{"formula": "hcp Ru(0001) / 6 atomic planes of O-terminated rutile RuO2(100) / hcp Ru(0001) junction", "case": "bottom → top, 12:5:12 surface cells, ε_max = 3%, close-packed rows ∥", "xc": "r2SCAN", "remark": "an idealized interface; a layer is distorted or partly rebuilt", "Q_Bader/A of the lower Ru [e/nm²]": 3.4, "areal Bader charge density of the RuO2 [e/nm²]": -6.9, "Bader charge per area on the upper Ru (positive = electron loss) [e/nm²]": 3.4}
{"formula": "B_Si in CoSi2(111) (Si termination, depth 4.5 Å)", "xc": "rev-vdW-DF2", "remark": "a whole plane shifted sideways, so it may depend on the slab's size", "height h of B above the top atoms of the bare surface [Å]": -4.40, "distance of B from the ideal lattice position [Å]": 0.66, "distance from the boron atom to its nearest cobalt neighbor [Å]": 2.04, "distance from the boron atom to its nearest silicon neighbor [Å]": 2.29, "QTAIM charge of B [e]": -0.27, "maximum host-atom displacement [Å]": 0.55}
{"formula": "amorphous phase of In-Ga-Zn-O with 2:1:3 cation stoichiometry", "case": "nearest metal to an H on metal at an O vacancy holding one H (charge -1; with two electrons trapped on metals)", "xc": "LAK ΔSCF on r2SCAN geometries", "remark": "not checked against measurements; a learned potential made the glass; some sites may ionize in a larger cell; some sites include a lasting rearrangement of the glass; most sites are probably less stable than at charge +1", "dispersion (1 s.d.) of zinc 2p core-level shifts among the 5 such sites occupied by zinc [eV]": 0.27}
{"formula": "low-density a-SiO2", "case": "one He atom, at one cell's limiting aperture, a ring window of 9 Si and 9 O atoms, centered 2.86 Å from the closest atom of the undeformed glass, nearest contact He–O 2.88 Å", "xc": "rev-vdW-DF2 on r2SCAN+rVV10 geometries", "remark": "not checked against measurements; the glass is a bond-switching model", "permeation activation energy EP (maximum along the most favorable pathway through the glass, measured from the free gas) [eV]": -0.02, "Ea for diffusion (highest transition state on the easiest route through the glass vs. the most stable site) [eV]": 0.03}
{"formula": "isolated neutral Br–Rh diatomic system", "case": "lowest electronic state found, relative to the separated-atom limit", "xc": "scalar-relativistic Hartree-Fock", "remark": "not checked against measurements", "energy relative to the separated atoms at R = 0.3 Å [eV]": 9680.3, "energy relative to the separated atoms at R = 0.45 Å [eV]": 3274.8, "energy relative to the separated atoms at R = 0.5 Å [eV]": 2328.2, "energy relative to the separated atoms at R = 0.6 Å [eV]": 1268.4, "energy relative to the separated atoms at R = 0.7 Å [eV]": 753.0, "energy relative to the separated atoms at R = 0.8 Å [eV]": 467.3}
{"formula": "Cu(CH3C(O)CHC(CH2)O) adsorbed on Al-terminated θ-CuAl2(001)", "xc": "rev-vdW-DF2", "q_ads (Bader) [e]": -2.33, "work function change upon adsorption at one adsorbate per 1.46 nm² [eV]": -0.33, "upper end of the adsorbate's harmonic vibrational spectrum [cm⁻¹]": 3095}
{"formula": "Si(100)-2×1 slab with one OH on every dimer atom on one side of the row and one H on every dimer atom on the other", "case": "reaction O-H* + SiH3(NiPr2) → O-SiH3* + HNiPr2 (first ligand exchange), simulation cell of area 1.18 nm²", "xc": "r2SCAN+rVV10", "final-state Si–O bond length (new bond) [Å]": 1.63}
{"formula": "SiBr4 adsorbed on Si-terminated ZrSi2(021) (axes c < a < b)", "xc": "rev-vdW-DF2", "change in zero-point energy upon adsorption [eV]": 0.01, "q_ads (Bader) [e]": -0.06, "work function change upon adsorption at one adsorbate per 0.92 nm² [eV]": -0.39, "upper end of the adsorbate's harmonic vibrational spectrum [cm⁻¹]": 470}
{"formula": "intermetallic Ca2Zn3Sn6", "sg": "Cmcm", "case": "after r2SCAN structural relaxation, unit cell with c < a < b", "xc": "LAK", "ballistic-limit conductance per cross-sectional area, current crossing the (001) plane [×10¹⁵ S/m²]": 0.244, "ballistic-limit conductance per cross-sectional area, current crossing the (100) plane [×10¹⁵ S/m²]": 0.237, "ballistic-limit conductance per cross-sectional area, current crossing the (010) plane [×10¹⁵ S/m²]": 0.159, "ballistic-limit conductance per cross-sectional area, current crossing the (110) plane [×10¹⁵ S/m²]": 0.237, "ballistic-limit conductance per cross-sectional area, current crossing the (101) plane [×10¹⁵ S/m²]": 0.241, "ballistic-limit conductance per cross-sectional area, current crossing the (011) plane [×10¹⁵ S/m²]": 0.242}
{"formula": "O vacancy with 2 added F atoms near the amorphous HfO2/amorphous InGa3Zn2O8 interface", "case": "0.1 Å from interface 2 on the amorphous HfO2 side", "xc": "HISS", "remark": "one site in one model; a metastable level in HSE06; includes a wider rearrangement of the stack; the same calculation in HSE06 missed its lab check", "+2/+1 CTL referenced to the VBM of amorphous InGa3Zn2O8 [eV]": 1.73, "+1/0 CTL referenced to the VBM of amorphous InGa3Zn2O8 [eV]": 1.50}
{"formula": "β-Si3N4(0001) with 6.0 NH2 and 6.0 NH per nm²", "case": "etch step (*N)2(*NH)Si(NH2) + HF(g) + NH3(g) → (*N)2SiF(NH2)···*NH2 + NH3(g) (HF adding across the Si-N back bond (to *NH), with NH3 as the proton's relay), 1.50 nm² cell", "xc": "rev-vdW-DF2//r2SCAN+rVV10", "remark": "r2SCAN+rVV10 missed its lab check on barriers; a lower path may exist", "energy barrier from the adsorbed state [eV]": 1.46, "TS energy relative to separated reactants [eV]": 0.30, "activation energy of the reverse reaction, measured from an intermediate [eV]": 0.88, "highest overall barrier between any state and a later state, with the desorption step counted [eV]": 1.49}
{"formula": "gaseous GeMe3(SiMe3)", "case": "name: trimethyl(trimethylsilyl)germane", "xc": "ωB97X-D3(BJ)", "distance between the central Ge atom and a coordinating C atom [Å]": 1.962, "Ge-Si internuclear distance [Å]": 2.366, "θ(C–Ge–C) [deg]": 108, "C–Ge–Si valence angle [deg]": 111}
{"formula": "surface reaction CH2C(C)O_ads → CH2CO_ads + C_ads over Pt(111)", "xc": "rev-vdW-DF2", "remark": "this method missed its lab check", "activation barrier relative to the adsorbed reactant [eV]": 0.68}
{"formula": "substitutional As on the Si site at the Si-terminated CoSi2(111)/Ti(0001) coincidence interface", "case": "substituting on the most compressed Si site, one solute atom per 0.86 nm², matched at 7:12 surface cells, rotated by 10.9°, Ti strained by -2.2% and -2.2%", "xc": "r2SCAN", "remark": "not checked against measurements; an idealized interface, with no sites tried inside the Ti; the partner has distorted; the host has moments that may be an artifact; the interface was relaxed in a higher electronic state", "solute segregation energy, referenced to a substitutional site in bulk CoSi2 (negative values favour segregation) [eV]": -0.13}
{"formula": "bcc W(110) / one sheet of h-BN / bcc W(110) junction", "case": "from the bottom layer upward, supercells of 7:9:7 surface cells, maximum applied strain 1.6%, layer-to-layer rotations of 6° then 6° in the close-packed rows, zigzag rows for the sheet", "xc": "rev-vdW-DF2", "remark": "the same calculation in r2SCAN missed its lab check; an idealized interface; a layer is distorted or partly rebuilt", "work of adhesion (between the h-BN and the upper W) [J/m²]": 1.28}
{"formula": "the gas-phase dissociative electron attachment e⁻ + GeCl3(OMe) → GeCl2(OMe)⁻ + Cl", "xc": "r2SCAN-D4//ωB97X-D3(BJ)", "remark": "not checked against measurements", "thermochemical onset at 0 K [eV]": 0.41}
{"formula": "ring-C6 adsorbed on Si-terminated C54-TiSi2(111)", "case": "ring-C6: a ring of bare carbon atoms", "xc": "r2SCAN+rVV10//rev-vdW-DF2", "remark": "the same calculation in rev-vdW-DF2 missed its lab check; the surface itself rearranges", "formation energy (reference species: CH4(g), H2(g)) [eV]": 12.15}
{"formula": "PtSi", "sg": "Pnma", "case": "(010) surface, axes: 5.7 × 3.6 × 6.0 Å", "xc": "rev-vdW-DF2", "remark": "not checked against measurements", "γ_surf [J/m^2]": 1.6}
{"formula": "excess carbon atom in a-Ru50Ta50", "case": "in one cell, at the highest saddle of the easiest endless path, with nearby atoms Ta 2.07, Ta 2.12, Ta 2.17, Ta 2.19, Ru 2.20 Å away", "xc": "r2SCAN", "remark": "a learned potential made the glass", "AIM charge of C [e]": -1.68, "approximate partial volume of C [Å3]": 9.4, "maximum host-atom displacement (Ta atom) [Å]": 0.76}
{"formula": "Sc3TlB", "sg": "Pm-3m", "case": "r2SCAN structure", "xc": "LAK + Boltzmann transport with a constant relaxation time", "remark": "the same calculation in r2SCAN missed its lab check on Hall coefficients for a constant mean free path", "ordinary Hall coefficient for ωcτ ≪ 1 at 295 K (RH < 0 for electrons) [×10⁻¹⁰ m³/C]": 8.63}
{"formula": "the reaction Ta(NH)Br4* → TaBr4* + NH* on N-terminated ε-TaN(10-11)", "xc": "RPBE//rev-vdW-DF2", "remark": "the barrier may be too low, as DFT didn't follow the whole path", "activation barrier relative to the adsorbed reactant [eV]": 0.86}
{"formula": "bare TiN(100)", "case": "reaction benzaldehyde → C7H5O* + H* (by C-H scission, on the surface's metal atoms), 1.16 nm² cell, gas at 10 Pa", "xc": "transition-state theory on rev-vdW-DF2//r2SCAN+rVV10", "remark": "this method missed its lab check on sticking probabilities; the product is barely a minimum", "log10 of the reverse rate constant in s⁻¹ at 250 °C": 12.8}
{"formula": "NiSi", "sg": "Pnma", "case": "Zn migration by the vacancy mechanism, on Si's site, paired with a vacancy of Si, axes b < a < c, rich limits set by the pure elements or spontaneous vacancies, ignoring other compounds", "xc": "r2SCAN", "remark": "this method missed its lab check; diffusion in real samples may be far faster", "activation energy of diffusion with equilibrium vacancies, Ni-rich [eV]": 2.17, "activation energy of diffusion with equilibrium vacancies, Si-rich [eV]": 3.12}
{"formula": "adlayer of Cp on Al/Ir-terminated IrAl(110)", "case": "A = 1.02 nm²", "xc": "r2SCAN+rVV10//rev-vdW-DF2", "remark": "not checked against measurements; lies above a mixture of thinner and denser layers in rev-vdW-DF2", "average formation energy per adsorbed species at 2.9 per square nanometre, relative to CH4 and H2 in the gas phase [eV]": 5.53}
{"formula": "thermal ALD of Mo on Mo(110) from Mo((CH3)3CN)2(N(CH3)2)2, then N2H4", "case": "doses: 10 Pa for 2 s then 100 Pa for 10 s, with 5 s purges", "xc": "a mean-field microkinetic model on RPBE//rev-vdW-DF2 (worse than guessing on published processes)", "remark": "this model missed its lab check; the model has no sink for the precursor's carbon, so any that stays limits growth; saturation is unsure, as dense layers rebuild the surface; no growth of Mo, with solid MoN favoured; that may be false, as this functional puts deposition too far uphill", "net Mo growth per cycle at 100 °C [atoms/nm²]": 0.00}
{"formula": "6.25 cat.% Al-doped monoclinic (P21/c) HfO2 with charge-compensating vacancies on 1.56% of the oxygen sites and the dopants filling consecutive cation planes perpendicular to the c axis of the polar phase", "case": "unstrained Hf30Al2O63 supercell", "xc": "LDA", "remark": "not checked against measurements", "orientationally averaged ε∞": 4.87}
{"formula": "amorphous phase of In-Ga-Zn-O with 1:2:1 cation stoichiometry", "case": "O atom (bonded to 2 In and 1 Ga; 3.68 Å from the defect) at an O vacancy holding two H (charge +2; as one H on metal and a hydroxyl; the missing O was bonded to 1 Ga and 3 Zn; nearest metals Zn at 1.8 Å, Zn at 1.9 Å, Zn at 2.1 Å, Ga at 2.4 Å and In at 3.4 Å)", "xc": "r2SCAN", "remark": "not checked against measurements; a learned potential made the glass; without the cell's charged background, about 0.2 eV higher per unit of positive charge; with the core hole its sign may differ", "initial-state O 1s core-level binding energy shift relative to the O average in the defect-free film [eV]": 0.25, "initial-state O 1s core-level binding energy shift relative to the same atom in the defect-free structure [eV]": 0.26}
{"formula": "amorphous phase of In-Ga-Zn-O with 1:1:2 cation stoichiometry", "case": "random atom, without defects", "xc": "HSE06 ΔSCF on r2SCAN geometries", "remark": "not checked against measurements; a learned potential made the glass", "avg. ΔBE(Zn 2p) (12 sites, vs. mean Zn BE of the defect-free film) [eV]": -0.09, "lowest of 12 site-resolved zinc 2p binding-energy shifts, with the zinc mean in the defect-free film taken as zero [eV]": -0.54, "ΔBE(Zn 2p) relative to the Zn mean in the defect-free film (max of 12 sites) [eV]": 0.40, "Zn 2p binding energy shift scatter (1σ, 12 sites) [eV]": 0.27, "mean Zn 2p core-level binding-energy shift over the 8 sites bonded to 4 O (relative to the Zn mean in the defect-free film) [eV]": -0.18, "mean Zn 2p core-level binding-energy shift over the 4 sites bonded to 5 O (relative to the Zn mean in the defect-free film) [eV]": 0.09}
{"formula": "amorphous HfO2 with 6.7×10¹⁴ F atoms/cm²", "case": "reaction Hf(C2H5)2* + F* + Zn(C2H5)2(g) → Hf(C2H5)3* + ZnF(C2H5)(g) at a top Hf atom (originally bonded to 5 F and 1 O), cell area 1.19 nm²", "xc": "rev-vdW-DF2//r2SCAN+rVV10", "remark": "not checked against measurements; a state may be metastable; one patch of a glass that a learned potential made; the surface is metastable, as it has a lower form", "ligand uptake energy (negative = exothermic) [eV]": 1.51}
{"formula": "amorphous In-Ga-Zn oxide (In:Ga:Zn = 3:1:1)", "case": "In atom (bonded to 5 O and 1 H; to 6 O without the defect; 2.32 Å from the defect) at an O vacancy holding one H (charge -1; as H on metal; the missing O was bonded to 3 In and 1 Ga; nearest metals Ga at 1.7 Å, In at 2.4 Å, In at 2.6 Å, In at 2.9 Å and In at 3.4 Å)", "xc": "r2SCAN", "remark": "not checked against measurements; a learned potential made the glass; it may ionize in a larger cell; metals trap two of the electrons, and in HSE06 such forms are almost never as stable as charge +1; includes a lasting rearrangement of the glass; without the cell's charged background, about 0.2 eV higher per unit of positive charge; with the core hole its sign may differ", "initial-state In 1s core-level binding energy shift relative to the In average in the defect-free film [eV]": -0.61, "initial-state In 1s core-level binding energy shift relative to the same atom in the defect-free structure [eV]": -0.33}
{"formula": "clean W(110) vs. amorphous SiO2 with 4.1 OH/nm²", "case": "initial uptake of HfCl4 after the inhibitor CF3COOH (100 Pa; a layer with a one-molecule gap in each cell wherever it stays), precursor pressure of 10 Pa", "xc": "transition-state theory on optB88-vdW//r2SCAN+rVV10 (no better than guessing on published processes)", "remark": "r2SCAN+rVV10 missed its lab check on sticking probabilities; first steps on ideal surfaces, not a film's selectivity; one patch of a glass that a learned potential made; the slab has a lower form; this approach missed its lab check on selectivity; uptake on W(110) is rough", "log10 uptake rate on W(110) minus log10 uptake rate on SiO2 at 150 °C": 0.0}
{"formula": "amorphous SiO2 on an amorphous InGaZnO4 substrate (structural model 2)", "case": "Si atom (bonded to 3 O at 1.61 to 1.62 Å and 1 N at 1.69 Å; bonded to the added N; 5.2 Å into the amorphous SiO2 from the interface) at an O vacancy with added NH (charge 0; 6.3 Å into the amorphous SiO2 from the interface) in a stack", "xc": "HSE06", "remark": "one small model of the interface", "Si IAO charge (ground state) [e]": 1.78}